Calculated properties

ZnBe3O4 (I-42m), (103) surface, ending in half a plane of Zn over O, from the bulk band edges / HSE06 / electron affinity: 0.91 eV
BiTaO₄ (101) (#52), outermost layer Bi, subsurface O, from the bulk band edges / r2SCAN / electron affinity: 2.28 eV
HgBeTe2 (I-42d), (101) surface, ending in half a plane of Te over Hg, from the bulk band edges / r2SCAN+rVV10 / electron affinity: 4.11 eV
Ba2Sc2O5 (Pbam), (110) surface, ending in O over BaSc, from the bulk band edges / r2SCAN / electron affinity: 1.29 eV
GaAl₃O₆ (10-11) (#148), outermost layer AlO, subsurface O and AlO, from the bulk band edges / HSE06 / electron affinity: 1.25 eV
Sr₃CoIrO₆ (01-12) (#167), outermost layer a half-occupied layer of SrCo, subsurface O, from the bulk band edges / r2SCAN / electron affinity: 2.42 eV
BaTe2O6 (Cmcm), (110) surface, ending in O (out of BaO) over Te, 2 O, Ba (out of BaO) and 2 O, from the bulk band edges / HSE06 / electron affinity: 3.19 eV
hashemite (BaCrO₄), (001) face, outermost layer O, subsurface O and Ba, from the bulk band edges / r2SCAN / electron affinity: 4.41 eV
Bi12TiO20 (I23), (310) surface, ending in Bi (out of Bi2O3) over half a plane of O, 3 O, half a plane of O, O, BiO3 (out of Bi2O3) and Bi2O, from the bulk band edges / HSE06 / electron affinity: 2.22 eV
rhombohedral BaTiO3 (R3m), (10-10) surface, ending in half a plane of O over BaTiO, from the bulk band edges / r2SCAN / electron affinity: 3.42 eV [experimental value: BaTiO3 (phase not stated): electron affinity 3.82 eV (conduction band minimum relative to vacuum)]
triclinic Gd₂Si₂O₇ (001), outermost layer O, subsurface O and O, from the bulk band edges / HSE06 / electron affinity: 1.53 eV
Fe₂B₂O₅ (10-1) (#2), outermost layer O, subsurface Fe, B and 2 O, from the bulk band edges / HSE06 / electron affinity: 1.72 eV
ramsdellite TiO2 (Pnma), (101) surface, ending in O over TiO, from the bulk band edges / r2SCAN / electron affinity: 5.02 eV [experimental value: TiO2 (phase not stated): electron affinity 4.1 eV (from conduction band minimum versus vacuum)]
C₈H₁₁NO₇ (10-1) (#2), outermost layer H₂O, subsurface H₂C₂O, from the bulk band edges / r2SCAN+rVV10 / electron affinity: 3.50 eV
Sr6ScGa(BO3)6 (R-3), (31-42) surface, ending in SrO (out of Sr2B3O4) over half a plane of O, half a plane of O, SrB3O3 (out of Sr2B3O4) and SrO, from the bulk band edges / HSE06 / electron affinity: 0.01 eV
Sr3AlSb3 (Cmce), (001) surface, ending in Sr over 2 Sr, from the bulk band edges / HSE06 / electron affinity: 2.71 eV
chalcopyrite AgAlS2 (I-42d), (101) surface, ending in S over Al, from the bulk band edges / r2SCAN / electron affinity: 3.94 eV
BaNb₈O₁₄ (100) (#55), outermost layer 3 O, subsurface O, from the bulk band edges / r2SCAN / electron affinity: 5.18 eV
Ba₃CaO₄ (010) (#38), outermost layer a half-occupied layer of Ba, subsurface O, from the bulk band edges / r2SCAN / electron affinity: -0.02 eV
Cu₂InGaSe₄ (101) (#82), outermost layer Cu, subsurface Se, from the bulk band edges / HSE06 / electron affinity: 4.52 eV
Ba₃ZnNb₂O₉ (01-12) (#164), outermost layer a half-occupied layer of O, subsurface BaNbO, from the bulk band edges / HSE06 / electron affinity: 2.14 eV
Hf2Pt2InSb (I-42d), (001) surface, ending in 2 Pt over Hf2InSb, from the bulk band edges / r2SCAN / electron affinity: 3.94 eV
Sr16Cu8O23 (P-1), (1-10) surface, ending in Sr8O8 over Cu8O7, from the bulk band edges / HSE06 / electron affinity: 0.55 eV
NH4BPO4F (P213), (210) surface, ending in half a plane of F over HB2O, from the bulk band edges / HSE06 / electron affinity: 0.62 eV
Ca₂Bi (001) (#139), outermost layer Ca, subsurface Bi, from the bulk band edges / r2SCAN+rVV10 / electron affinity: 2.59 eV
Sc2O2Te (I4/mmm), (103) surface, ending in O over Sc2Te, from the bulk band edges / r2SCAN / electron affinity: 3.92 eV
minyulite (KAl₂(PO₄)₂(OH)·4H₂O), (010) face, outermost layer O, subsurface H, O (out of OH), H (out of OH) and O, from the bulk band edges / r2SCAN+rVV10 / electron affinity: 1.71 eV
double perovskite Sr₂InOsO₆ (001), outermost layer O, subsurface 2 Sr, from the bulk band edges / r2SCAN / electron affinity: 1.57 eV
Cu₂(OH)₃Cl (20-1) (#11), outermost layer 2 O, subsurface H, from the bulk band edges / HSE06 / electron affinity: 3.74 eV
BaZn₂O₃ (001) (#71), outermost layer Zn, subsurface O, from the bulk band edges / HSE06 / electron affinity: 2.25 eV
α-quartz-type BAsO₄ (10-11), outermost layer a half-occupied layer of B, subsurface BO, from the bulk band edges / HSE06 / electron affinity: 3.62 eV
PbSb2Te4 (R-3m), (0001) surface, ending in Te over Sb, from the bulk band edges / HSE06 / electron affinity: 4.27 eV